Simulation summary

crystal & system & theory & remark & result \\
\hline
thermal ALD cycle Mo(C₆H₆)₂/purge/1,3-cyclohexadiene/purge for Mo growth on Mo(110) & doses: 10 Pa for 2 s then 100 Pa for 10 s, with 5 s purges, chd: 1,3-cyclohexadiene & a mean-field microkinetic model on RPBE//rev-vdW-DF2 (worse than guessing on published processes) & this model missed its lab check; the model has no sink for the precursor's carbon, so any that stays limits growth; self-limited growth, with solid Mo2C favoured; growth that counts as self-limited may still rise with the dose & net GPC (Mo, 200 °C) 2.9 atoms/nm² \\
thermal ALD of Mo5Si3 on Si-terminated Mo5Si3(110) from MoF5, then Si3H8 & doses: 10 Pa for 2 s then 100 Pa for 10 s, with 5 s purges & a mean-field microkinetic model on r2SCAN+rVV10//rev-vdW-DF2 (worse than guessing on published processes) & this model missed its lab check; growth from the precursor alone may be false; some by-products' volatility is assumed; saturation is unsure, as dense layers rebuild the surface; self-limited growth, off the film's composition; the amount may depend on the film's assumed reach; growth that counts as self-limited may still rise with the dose & net GPC (Mo, 300 °C) 1.9 atoms/nm²; net GPC (Si, 300 °C) 3.8 atoms/nm²; net GPC (Mo, 400 °C) 1.9 atoms/nm²; net GPC (Si, 400 °C) 3.8 atoms/nm² \\